First-principles data

Task: estimate the r2SCAN result for TaMn2B4 (space group Immm).
Answer: Ta-projected mean phonon frequency 182 cm-1, Mn-projected mean phonon frequency 257 cm-1 and B-projected mean phonon frequency 615 cm-1

Q: What does r2SCAN give for FeCo (space group Fd-3m)?
A: The Fe-projected mean phonon frequency is 233 cm-1 and the Co-projected mean phonon frequency is 218 cm-1.

Task: estimate the r2SCAN result for post-perovskite CaRhO3.
Answer: Ca-projected mean phonon frequency 221 cm-1, Rh-projected mean phonon frequency 253 cm-1 and O-projected mean phonon frequency 435 cm-1

Q: What does r2SCAN give for gamma-NaAlO2?
A: The Na-projected mean phonon frequency is 200 cm-1, the Al-projected mean phonon frequency is 488 cm-1 and the O-projected mean phonon frequency is 470 cm-1.

Task: estimate the r2SCAN result for MgZr4N5 (space group I4/m).
Answer: Mg-projected mean phonon frequency 296 cm-1, Zr-projected mean phonon frequency 203 cm-1 and N-projected mean phonon frequency 484 cm-1

Task: estimate the r2SCAN result for YBO3 (space group P-1).
Answer: Y-projected mean phonon frequency 188 cm-1, B-projected mean phonon frequency 904 cm-1 and O-projected mean phonon frequency 489 cm-1

Task: estimate the r2SCAN result for CdGe2O5 (space group P-1).
Answer: Cd-projected mean phonon frequency 123 cm-1, Ge-projected mean phonon frequency 291 cm-1 and O-projected mean phonon frequency 480 cm-1

Task: estimate the r2SCAN result for LaAgO3 (space group Pbcm).
Answer: Ag-projected mean phonon frequency 200 cm-1, La-projected mean phonon frequency 131 cm-1 and O-projected mean phonon frequency 394 cm-1

Q: What does r2SCAN give for Sr(OH)I (space group Pnma)?
A: The Sr-projected mean phonon frequency is 113 cm-1, the O-projected mean phonon frequency is 355 cm-1, the H-projected mean phonon frequency is 1554 cm-1 and the I-projected mean phonon frequency is 63 cm-1.

Task: estimate the r2SCAN+rVV10 result for AcCl3 (space group P63/m).
Answer: Ac-projected mean phonon frequency 86 cm-1 and Cl-projected mean phonon frequency 169 cm-1

Task: estimate the r2SCAN result for CaPtIrO6 (space group P-31c).
Answer: Ca-projected mean phonon frequency 197 cm-1, Pt-projected mean phonon frequency 192 cm-1, Ir-projected mean phonon frequency 198 cm-1 and O-projected mean phonon frequency 467 cm-1

Task: estimate the r2SCAN result for fergusonite ErNbO4.
Answer: Er-projected mean phonon frequency 135 cm-1, Nb-projected mean phonon frequency 266 cm-1 and O-projected mean phonon frequency 448 cm-1